Calculated properties

crystal, symmetry, method, r2SCAN band gap with spin-orbit coupling [eV], observed
Hf2Pd2InSb, No. 122, r²SCAN + spin-orbit coupling, 0.45, -
yttrium sulfide, No. 62, r²SCAN + spin-orbit coupling, 0.98, "Y2S3 (monoclinic, P21/m): band gap 2.58 eV"
Ag2MgP2S6, No. 15, r²SCAN + spin-orbit coupling, 2.89, -
CaPbMgCl6, P-31c, r²SCAN + spin-orbit coupling, 3.66, -
AcAg2BS4, No. 23, r²SCAN + spin-orbit coupling, 1.02, -
C32H28F6N8O4Zn, No. 2, r²SCAN + spin-orbit coupling, 4.41, -
Na2SrThTe4, No. 10, r²SCAN + spin-orbit coupling, 1.44, -
Cs2Rb2P2O7, C2/m, r²SCAN + spin-orbit coupling, 5.32, -
LiSrBr3, No. 15, r²SCAN + spin-orbit coupling, 4.99, -
monoclinic thallium gallium disulfide, No. 15, r²SCAN + spin-orbit coupling, 1.71, band gap 2.45 eV (direct)
Ag2MgTiSe4, No. 82, r²SCAN + spin-orbit coupling, 1.32, -
Li2Mg[B6O7(OH)6]2·2H2O, P-1, r²SCAN + spin-orbit coupling, 6.72, -
Na(NH3)I, P21/m, r²SCAN + spin-orbit coupling, 3.96, -
C2H12Cl6N6Sn, No. 15, r²SCAN + spin-orbit coupling, 3.19, -
BeSnAsP, I212121, r²SCAN + spin-orbit coupling, 0.95, -
AgBiOF2, Cmcm, r²SCAN + spin-orbit coupling, 1.28, -
C12H6Cl4, No. 15, r²SCAN + spin-orbit coupling, 3.25, -
C2H5N4Cl, No. 4, r²SCAN + spin-orbit coupling, 4.12, -
Ba3CaP2N6, No. 164, r²SCAN + spin-orbit coupling, 0.94, -
Li2HgPdF8, No. 65, r²SCAN + spin-orbit coupling, 1.71, -
SrCeS3, No. 62, r²SCAN + spin-orbit coupling, 0.76, -
NaBa4B10O18ClF2, No. 14, r²SCAN + spin-orbit coupling, 5.71, -
C16H11CdIN2O, No. 2, r²SCAN + spin-orbit coupling, 1.76, -
Lu11Y5O24, P1, r²SCAN + spin-orbit coupling, 4.03, -